First-principles data

OSG (SiCOH) with two methyl groups per three Si atoms (modeled as Si$_{27}$C$_{18}$O$_{45}$H$_{54}$), reaction Si-CH3 + HCl → Si-Cl + CH4 of one molecule with one Si-CH3 bond, at one 1.83 Å bond picked for a low transition state, with the attacked Si bonded to 3 O and 1 C, and the leaving C to 3 H and 1 Si at angles of 111°, 111° and 111° to the bond, with the molecule beside it, before it reacts by r²SCAN+rVV10 (remark: the glass is a bond-switching model) => q$_{Bader}$(attacked Si) 3.14 e, leaving C Bader charge -0.79 e, Bader charge on the Cl atom of the molecule -0.35 e, atoms-in-molecules (AIM) net charge of the transferred hydrogen 0.34 e
amorphous hydrogenated silicon carbonitride (a-SiCN:H) containing 39 at.% hydrogen (Si$_{36}$N$_{22}$C$_{28}$H$_{54}$ model), reaction Si-C + NH3 → Si-NH2 + H-C of one molecule with one Si-C bond, at one 1.85 Å bond picked as typical, with the attacked Si bonded to 1 N and 3 C, and the leaving C to 1 H and 3 Si at angles of 104°, 111° and 116° to the bond, before the molecule comes by r²SCAN+rVV10 (remark: the glass is a bond-switching model) => q$_{Bader}$(attacked Si) 2.87 e, leaving C Bader charge -2.12 e